Computed values

crystal  symmetry  system  functional  remark  result  experimental value
InBr2  Pnna  Pb substituting for In (4-fold site), 1 in 16  TM  doubtful: it includes the strain energy of another functional's geometry  substitution energy E_sub 1.11 eV  -
CoNi6RuSi8  Pm, no. 6  Si-site Ge (site 7 of 8), 1 of 16 replaced  r²SCAN+rVV10  -  substitution energy E_sub 0.55 eV  -
MgO6Sn4Zn  Cm, no. 8  -  HSE06+D3  -  mean atomic volume 17.4 A^3/atom  -
titanium monosulphide  P6_3/mmc, no. 194  Ti-site In, 1 of 18 replaced  rMS-RPBEl  doubtful: it includes the strain energy of another functional's geometry  substitution energy E_sub 4.15 eV  -
EuLiO2(1 0 0)  Pnma, no. 62  11.3 Å thick film  hybrid DFT (HSE06)  doubtful: it includes the strain energy of another functional's geometry  surface energy per unit area 1.15 J/m²  -
GaSc5Te4  I4/m, no. 87  neutral Sc vacancy defect (next to 1 Ga and 5 Te), 30-atom supercell  DFT (r2SCAN)  -  avg. 1NN radial relaxation around the defect (+ outward, − inward) -0.013 Å; maximum host-atom displacement 0.065 Å  -
Ge4Hf2O15SSn2  Cm, no. 8  dopants on nearby sites  DFT (r2SCAN)  doubtful: it includes the strain energy of another functional's geometry  pair binding energy (negative = bound) -0.883 eV  -
Al3Pd4Zr  R-3m, no. 166  -  DFT (PBEsol)  -  length of lattice vector a 4.308 Å; cell length c 22.89 Å; D_calc 8.095 g/cm^3; average nearest-neighbor distance 2.576 Å; shortest interatomic distance d_min 2.470 Å  -
GeLiLuPd  F-43m, no. 216  -  DFT (r2SCAN)  -  length of lattice vector a 6.398 Å  -
Sr5Ca3Si4  Pm  Sn substituting for Si (site 4 of 4), 1 in 8  HSE12+SOC  -  calculated largest spacing between adjacent energy levels near the Fermi level 0.954 eV; calculated ε(lowest unoccupied) − ε(highest occupied) 0.954 eV  -
Y3PtAuAgIn3  P3  neutral In-on-Y antisite, 27-atom cell, from the pure elements  DFT (r2SCAN)  -  E_f 2.11 eV  -
Al2CaZn2  P4/nmm, no. 129  -  DFT (r2SCAN)  -  mean atomic volume 19.2 A^3/atom  -
Ag2Te3(0 0 1)  Immm, no. 71  9.9 Å thick film  DFT (PBEsol)  doubtful  DOS within ~0.2 eV of EF 0.228 states/eV per atom  -
AuCo3N  Pm-3m, no. 221  neutral Au vacancy defect, 35-atom supercell  PBEsol+DMFT  -  highest long-lived on-site d-electron moment in the paramagnetic (PM) phase 1.098 Bohr magnetons; maximum instantaneous local moment of a d shell 1.690 Bohr magnetons  -
AlHSiSr(11-20)  P3m1, no. 156  8.4 Å thick film  DFT (r2SCAN)  -  surface energy per unit area 1.00 J/m²  -
Cu2ZnSnSe4  I-42m  Re substituting for Sn, 1 in 5  LC-ωPBE  -  calculated largest spacing between adjacent energy levels near the Fermi level 5.691 eV; calculated ε(lowest unoccupied) − ε(highest occupied) 5.691 eV; M_tot per cell 1 Bohr magnetons; largest local magnetic moment (spin contribution) 0.693 Bohr magnetons  undoped Cu2ZnSnSe4 (I-4): band gap 1.0 eV (direct)
InGa7P8  I-4m2  -  r²SCAN+D3(BJ)-ATM  -  calculated largest spacing between adjacent energy levels near the Fermi level 1.785 eV; calculated ε(lowest unoccupied) − ε(highest occupied) 1.785 eV  -
Mn2NiRhSe8  C2/m, no. 12  -  r²SCAN+rVV10  not the ground state  DOS within ~0.4 eV of EF 0.363 states/eV per atom; degree of spin polarisation around EF 17.14 %; polycrystalline shear modulus in the Voigt-Reuss-Hill approximation 20.46 GPa; isotropic Young's modulus in the Voigt–Reuss–Hill (VRH) scheme 53.79 GPa; largest local magnetic moment (spin contribution) 3.320 Bohr magnetons; enthalpy of mixing ΔH_mix from the P-3m1 end members RhNi3Se8 and RhMn3Se8 16.91 meV/atom  -
barium zinc oxide(0 1 0)  Pna2_1, no. 33  11.0 Å thick film  hybrid DFT (HSE06)  -  VBM depth below vacuum 4.52 eV  -
Mn2O8V3  C2/m, no. 12  Mn-site Fe, 1 of 4 replaced  DFT (PBEsol)  doubtful  DOS within ~0.4 eV of EF 0.547 states/eV per atom; degree of spin polarisation around EF -14.15 %; M_tot per cell 15.58 Bohr magnetons; largest local magnetic moment (spin contribution) 3.838 Bohr magnetons  -
In2AlGaO6  Cm  -  rev-vdW-DF2  -  threshold energy for strong absorption (10 per micrometer) 3.374 eV; reflectivity R(λ = 589 nm) 13.72 %; refractive index at a wavelength of 589 nm 2.174; optical extinction coefficient at a wavelength of 589 nm 0.065; refractive index at a wavelength of 193 nm 2.063; optical extinction coefficient at a wavelength of 193 nm 0.679  -
AgMg3Sr4(1 1 0)  P4/mmm, no. 123  11.4 Å thick film  hybrid DFT (HSE06)  doubtful  DOS within ~0.2 eV of EF 0.810 states/eV per atom  -
Y4PdAg2Ga  R-3m  -  r²SCAN+rVV10  -  DOS within ~0.4 eV of EF 0.601 states/eV per atom  -
Cd2OS  P3m1, no. 156  neutral Cd interstitial, 36-atom supercell  DFT (PBEsol)  -  calculated ε(lowest unoccupied) − ε(highest occupied) 0.000 eV  -